DFT results

Calculations on ZrAgGa (space group Amm2) with r²SCAN yield a cell length a of 3.140 Å, a cell length b of 4.489 Å, a lattice constant c of 7.772 Å, a calculated density of 8.149 g/cm3, an average nearest-neighbor distance ⟨d_NN⟩ of 2.737 Å and a mean interatomic distance between gallium and its 3 nearest neighbouring atoms of 2.591 Å.